DFT results

Crystal, Space group, Method, Shear modulus μ [GPa], Young's modulus [GPa]
CrO5P, "P4/n, no. 85", r2SCAN+rVV10, 47, 110
Mg2Pd3Au, P21/m, r2SCAN+rVV10, 43, 115
Li4Zr3S8 (lithium zirconium sulfide), "R-3m, no. 166", r²SCAN, 18, 49
Cs2NaRhF6 (cesium sodium rhodium fluoride), "Fm-3m, no. 225", r2SCAN+rVV10, 25, 65
Pt7RuN16, R-3, r²SCAN, 179, 450
W2B, I4/mcm, r2SCAN+rVV10, 175, 451
Hf3N2, P63mc, r²SCAN, 121, 305
Y6IrO12, R-3, r²SCAN, 72, 186
CdPtF6 (cadmium platinum fluoride), "R-3, no. 148", r²SCAN, 16, 42
SnZnCu2Te3S, "Cm, no. 8", r2SCAN+rVV10, 25, 67
La4GeSe3, I4/mmm, r²SCAN, 39, 99
CaPdIn2, Cmcm, r²SCAN, 30, 77
Zr2GaSb3 (zirconium gallium antimonide), "P-4m2, no. 115", r²SCAN, 67, 164
intermetallic MgZnSn, "F-43m, no. 216", r²SCAN, 30, 77
TaTe5 (tantalum telluride), "Cmcm, no. 63", r2SCAN+D4, 10, 27
intermetallic Sc3MgPt2, "P-3m1, no. 164", r²SCAN, 24, 66
Sc7Hf16VN16 (scandium hafnium vanadium nitride), "Fmmm, no. 69", r²SCAN, 111, 275
NiAl2Se4, P-3m1, r2SCAN+rVV10, 22, 56
ScSbS3, "P21/m, no. 11", r2SCAN+rVV10, 17, 42
La2(SO4)3, R-3c, r²SCAN, 11, 30
Nd4SmN4 (neodymium samarium nitride), "C2/m, no. 12", r²SCAN, 72, 176
BaYF5, C2/c, r²SCAN, 33, 86
Sr2SBr2, P-3m1, r2SCAN+rVV10, 12, 31
Sr9Cu2Zn4O14, C2/m, r²SCAN, 43, 112
Tl3LaO6 (thallium lanthanum oxide), "Ia-3, no. 206", r²SCAN, 28, 77
Ag3ZnF6 (silver zinc fluoride), "P21/c, no. 14", r2SCAN+rVV10, 14, 40
Sc4C3, I-43d, PBEsol, 76, 189
Hf2AlSi2 (hafnium aluminum silicide), "Immm, no. 71", r2SCAN+rVV10, 90, 226
Lu24Cu7VO48 (lutetium copper vanadium oxide), "P1, no. 1", r2SCAN+U, 73, 191
InAl2P3 (indium aluminum phosphide), "Cc, no. 9", r2SCAN+rVV10, 45, 114
intermetallic Nb3Mo, "Fm-3m, no. 225", r²SCAN, 28, 81
MnZr7O16, P1, r²SCAN, 89, 235